Calculated properties

With RPBE//rev-vdW-DF2, we obtain for the reaction CH3C(CH2)CH2* → tmm* + H* on Si-terminated tetragonal WSi2(112) (tmm: trimethylenemethane) (remark: not checked against measurements) a reaction energy at infinite separation of the adsorbed species of -0.29 eV. Calculations on the reaction Si-N + H2 → Si-H + H-N of one molecule with one Si-N bond in non-crystalline SiBCN with 8 atom % H (represented by Si$_{28}$B$_{24}$N$_{54}$C$_{8}$H$_{10}$) (one representative bond of length 1.75 Å between the attacked Si (bound to 4 N) and the departing N (bound to 1 B and 2 Si, at 109° and 129° to the bond)) with r²SCAN on r²SCAN+rVV10 geometries (remark: the same calculation in r2SCAN+rVV10 missed its lab check on reaction energies; the glass is a bond-switching model; other bonds change too; this glass's gap and easiest reactions may be those of defects; the attacked bond doesn't fully break) yield a net reaction energy E$_{rxn}$ (reference: molecule in vacuum and empty glass matrix, negative values favorable) of 2.04 eV. With r²SCAN+rVV10, we obtain for a top La atom (originally bonded to 9 F) carrying 2 hfac (the surface has 2 F fewer) on LaF$_{3}$ (0001) (A = 1.33 nm² per surface cell) (remark: a state may be metastable) a Bader charge q of the lanthanum atom of 2.39 e, a net Bader charge of all ligands of -1.65 e, an outward movement of the La atom of 0.01 angstrom, a smallest bond length linking the lanthanum atom to the surface of 2.39 angstrom and a number of surface atoms still bonded to the La atom of 8. With HSE06 (relaxed in HSE06), we obtain for O at an interstitial site in amorphous In-Ga-Zn oxide (In:Ga:Zn = 2:1:2 at. ratio) (peroxide-type site, coordination in charge state 0: O_a (Zn 1.95 Å, In 2.14 Å), O_b (In 2.17 Å, In 2.34 Å)) (remark: a learned potential made the glass; not checked against measurements, and a related check on crystals missed; the RPA puts such levels lower in energy; one site in one model) a (0/2-) defect level below the bottom of the conduction band of 0.58 eV. With LAK on r²SCAN geometries, we obtain for an O atom (bonded to 3 In and 1 Zn; 3.40 Å from the defect) at interstitial H (charge -1; as a hydroxyl; nearest metals Ga at 2.4 Å, Zn at 2.5 Å, Zn at 2.9 Å, Zn at 2.9 Å and Ga at 3.1 Å) in amorphous InGaZnO4 (cooled at 3 K/ps) (remark: such values missed their lab check; a learned potential made the glass; metals trap two of the electrons, and in HSE06 such forms are almost never as stable as charge +1) an electric quadrupole coupling constant C_Q of the O-17 nucleus of 2.51 MHz. With HISS, we obtain for a near-interface As dangling bond backed by Al, Ga and In (one each) in an Al₂O₃ on As-terminated In₀.₅Ga₀.₅As(001) stack (1.1 Å into the In0.5Ga0.5As from interface 1, the upper As-terminated (001) face of In0.5Ga0.5As against Al2O3, total charge +1, reaction: As-H → bare As + H in a nearby bond) (remark: one path at one site in one model; the bonds that change differ from those named; may include a change elsewhere in the stack; not checked against measurements) a reverse activation energy of 0.92 eV. With transition-state theory on rev-vdW-DF2//r²SCAN+rVV10, we obtain for the reaction Ru(tmm)(CO)3 → C7H5O3Ru* + H* (by C-H scission; Ru(tmm)(CO)3 = tricarbonyl(trimethylenemethane)ruthenium) at a full inhibitor layer of aniline (bound by aniline → C6H6N* + ½ H2; 2.0 per nm²), less one molecule per cell, on bare W(110) (1.48 nm² cell, gas at 10 Pa) (remark: not checked against measurements; with estimated vibrations) a log10 of the site-normalised net rate (s⁻¹) at 150 °C, parallel reactions not considered of 4.2, a log10 of the site-normalised net rate (s⁻¹) at 250 °C, parallel reactions not considered of 4.2 and a log10 of the site-normalised net rate (s⁻¹) at 350 °C, parallel reactions not considered of 4.1. With ωB97M-V//ωB97X-D3(BJ), we obtain for the gas-phase dissociation SbMe2(SMe)⁻ → SbMe2⁻ + SMe (remark: not checked against measurements) a ΔE of dissociation at 0 K of 1.71 eV. Calculations on the reaction RuCp2 → C10H9Ru* + H* (by C-H scission; RuCp2 = bis(cyclopentadienyl)ruthenium) on bare Ru(0001) (1.01 nm² cell) with r²SCAN+rVV10 yield a C–H separation at the saddle point for the bond that breaks of 1.55 angstrom, a lower bound on the saddle-point imaginary frequency of 815 cm-1 and a zero-point correction to the activation energy measured from the separated reactants of -0.27 eV. With HISS, we obtain for rhenium incorporated on the hafnium sublattice in baddeleyite-type HfO$_{2}$ (spin state with total moment 0 μB for defect charge +3 and 1 μB for defect charge +2) (remark: such values missed their lab check) an emission FWHM at 0 K for electron capture in charge state +3 of 0.55 eV. With DFT-PBEsol, we obtain for Au(111) under 1.5% of biaxial compression an E$_{vac}$ − E$_{F}$ of 5.24 eV. With DD-PBE0 on HSE06 geometries, we obtain for the hydrogen interstitial paired with a missing nitrogen atom in h-BN (P6$_{3}$/mmc, hexagonal) (at the measured lattice, charge -1, spin 1/2, about Cs symmetry, nucleus: H with 1 B at 1.17 Å, part of the defect, 2.28 Å from the atom with the most spin) an A$_{iso}$(¹H) of 1.11 MHz, an electron–nuclear dipolar coupling A$_{dip}$ of ¹H (A∥ = A$_{iso}$ + 2A_dip) of 3.97 MHz and a N↑ − N↓ in the atom's Voronoi cell of 0.040 electrons. Calculations on the gas-phase reaction IrHF4 → IrF3 + HF with transition-state theory on CCSD(T)//PBE0-D3(BJ) (remark: not checked against measurements; spin-orbit coupling is treated only roughly; a ground state's spin is unsure) yield a log10 of the HPL rate constant k∞ in s⁻¹ at 200 °C of 6.5, a log10 of the HPL rate constant k∞ in s⁻¹ at 300 °C of 7.7 and a log10 of the HPL rate constant k∞ in s⁻¹ at 400 °C of 8.6. With rev-vdW-DF2//r²SCAN+rVV10, we obtain for the reaction Ga(HCOO)* + F* + HCOOH(g) → Ga(HCOO)2* + HF(g) at a top Ga atom (originally bonded to 3 F and 2 O) on (010) surface of fluorinated β-Ga$_{2}$O$_{3}$, 11.6 F atoms/nm² (A = 1.37 nm² per surface cell) (remark: not checked against measurements; the surface is metastable, as it has a lower form) a ligand-uptake reaction energy of -0.37 eV. With scalar-relativistic LDA, we obtain for an isolated neutral He–Na atom pair (lowest-energy electronic solution found, vs. two non-interacting atoms) (remark: not checked against measurements) an interatomic potential at 1.2 Å of 4.081 eV, an interatomic potential at 1.3 Å of 2.648 eV, an interatomic potential at 1.4 Å of 1.741 eV, an interatomic potential at 1.5 Å of 1.168 eV, an interatomic potential at 1.6 Å of 0.804 eV and an interatomic potential at 1.8 Å of 0.423 eV. With PBE0-D3(BJ), we obtain for the gas-phase reaction GeCl3 → GeCl2 + Cl a bond dissociation energy at 298 K (as an enthalpy) of 199.4 kJ/mol and a reaction entropy at 298 K and 1 bar of 125 J/(mol K). Calculations on the gas-phase fragmentation of BHF⁺ to H⁺ and neutral BF with ωB97M-V//ωB97X-D3(BJ) (remark: not checked against measurements) yield a ΔE of dissociation at 0 K of 7.57 eV. With r²SCAN+rVV10, we obtain for t-ZrO$_{2}$:Ga (P42/nmc) with 6.25% Ga on the cation sublattice and 1.56% charge-compensating V_O on the O sublattice (in-plane cell vectors of the polar phase's (001) plane scaled by -3% biaxial strain, own orientation of lowest energy, one special quasi-random Zr$_{30}$Ga$_{2}$O$_{63}$ cell) an ECN of Ga of 4.0, a mean bond distance of Ga to its bonded neighbours of 1.875 angstrom, an ECN of Zr of 6.5, a mean bond distance of Zr to its bonded neighbours of 2.131 angstrom, an ECN of O of 3.2 and a mean bond distance of O to its bonded neighbours of 2.113 angstrom. Calculations on the reaction Rh(PF$_{3}$)$_{2}$⁺(g) → Rh(PF$_{3}$)⁺(g) + PF$_{3}$(g) with ωB97M-V//ωB97X-D3(BJ) (remark: not checked against measurements) yield a ΔE of dissociation at 0 K of 1.54 eV. Calculations on a missing magnesium atom paired with lithium incorporated on the magnesium sublattice in MgO (Fm$\bar{3}$m, cubic) (lowest-energy configuration for each charge state) with DFT-HSE06 (remark: the pair may not be bound; not checked against measurements) yield a relaxation volume in charge state -2 with the Fermi level at the valence band maximum of 4.8 Å^3 and a charge-state -2 relaxation volume, Fermi level pinned to the conduction band edge of -15.8 Å^3. With RPBE-D3//r²SCAN+rVV10, we obtain for imidazole adsorbed on amorphous SiO2 with 4.1 F per nm² (0.69 intact molecules per nm²) (remark: not checked against measurements; distant slab atoms move, so it may depend on the cell's size; one small patch, and a learned potential made the glass; the surface is metastable, as it has a lower form) an E$_{ad}$ (negative values indicate attraction to the surface) of -0.74 eV. Calculations on N bound to a monovacancy in Pt (Fm$\bar{3}$m, cubic) with DFT-r2SCAN (remark: not checked against measurements; run without spin, though r2SCAN would give the crystal moments; a site further from the vacancy may bind it more) yield a log10 of the vacancy-to-host-atom ratio at which half of the nitrogen is trapped at 100 °C of -2.4, a log10 of the vacancy-to-host-atom ratio at which half of the nitrogen is trapped at 400 °C of -1.8 and a log10 of the vacancy-to-host-atom ratio at which half of the nitrogen is trapped at 800 °C of -1.6. Calculations on a single S_Ir defect on a site 0.7 Å under the stepped (211) surface of Ir (sulfur relaxes away from the ideal site) with RPBE on rescaled rev-vdW-DF2 geometries (remark: the same calculation in rev-vdW-DF2 missed its lab check on pure metals; metastable, as the impurity lies lower away from the site) yield a ΔE for host + H$_{2}$S(g) → host with S replacing one Ir + H$_{2}$(g) + Ir(s) of 0.13 eV and a seg. energy (ref. like site at depth 4.6 Å, negative favors this site) of -2.80 eV. Calculations on SnAuLa (P6$_{3}$mc, hexagonal) (r²SCAN geometry) with DFT-r2SCAN (remark: its Fermi surface is small, so slight doping could change this greatly) yield a Fermi velocity averaged over the Fermi surface of 4.30 ×10⁵ m/s. With DFT-PBEsol, we obtain for the band of the bend of OH bonded to two Al (mixed with the bend of OH bonded to two Al and Hf; the 2nd highest in wavenumber of 4 such; 2 modes per cell) at the reacting site after the step O-H* + O-HfCl3* → (O)2HfCl2* + HCl (earlier: HfCl4 binds at O-H and loses Cl as HCl) on hydroxylated α-Al2O3(0001), with 15.3 bridging OH per nm² (1.4 nm² cell) (remark: not checked against measurements; the product may have lower forms) a per-cell infrared absorption intensity for light polarized normal to the surface of 82 km/mol. With r²SCAN-D4//ωB97X-D3(BJ), we obtain for the gas-phase dissociative ionization e⁻ + Ru(NH3) → Ru + NH3⁺ + 2 e⁻ (remark: not checked against measurements; a ground state's spin is unsure; an atom's spin-orbit lowering may be too small) a reaction threshold energy from thermochemistry at 0 K of 10.38 eV. Calculations on the gas-phase dissociative electron attachment e⁻ + CHBrI → CHBr⁻ + I with r²SCAN-D4//ωB97X-D3(BJ) (remark: not checked against measurements) yield a reaction threshold energy from thermochemistry at 0 K of 1.00 eV. Calculations on the fluorine interstitial paired with fluorine incorporated on the oxygen sublattice in bixbyite In$_{2}$O$_{3}$ (net charge 0 e) with DFT-r2SCAN yield an O Bader charge (mean of 3 atoms, 3.1 Å from defect centre) of -1.28 e, a net Bader charge of one oxygen atom located 3.3 Å from the centre of the defect of -1.27 e, a net Bader charge of one oxygen atom located 3.4 Å from the centre of the defect of -1.28 e, a net Bader charge of one indium atom located 3.5 Å from the centre of the defect of 1.98 e, a net Bader charge of one oxygen atom located 3.5 Å from the centre of the defect of -1.28 e and a net Bader charge of one oxygen atom located 3.9 Å from the centre of the defect of -1.28 e. Calculations on Ni_3/c-TaN(100) (clean surface, distorted cubic substrate) (most favorable lying-down configuration) with DFT-PBEsol (remark: a soft, vacancy-free slab, unlike the real crystal) yield a shortest Ni-Ni distance in the cluster of 2.42 angstrom, a nearest-neighbour distance to surface N of 1.81 angstrom, a q$_{B}$(cluster) of -0.45 e, a sum of the Hirshfeld spin moments of the cluster atoms of 0.0 μ_B and a cluster–support adhesion energy, E$_{adh}$ (gas-phase cluster fixed in the adsorbed geometry as reference, positive for binding) of 8.79 eV. With DFT-r2SCAN, we obtain for an O atom (bonded to 1 In and 3 Zn; 2.51 Å from the defect) at interstitial H (charge -1; as H on metal; nearest metals Zn at 1.7 Å, Zn at 1.9 Å, In at 2.5 Å, Zn at 2.6 Å and Zn at 2.7 Å) in amorphous In-Zn-O with In:Zn = 1:5 (remark: such values missed their lab check; a learned potential made the glass; usually not the lowest form at this charge) an electric quadrupole coupling constant C_Q of the O-17 nucleus of -2.45 MHz and an asymmetry parameter η of the electric field gradient tensor of 0.53. Calculations on Si on Al's site in RuAl (Pm-3m) with DFT-r2SCAN (remark: not checked against measurements) yield a defect formation energy of dissolved Si, chemical potentials fixed by bulk Si and bulk Al of -0.40 eV. Calculations on B on F's site in rhombohedral YOF (R-3m) with DD-RSH-CAM (remark: the carriers may be the host's own; a charge may not be stable) yield a lower end of the stable charge-state range of -4 e.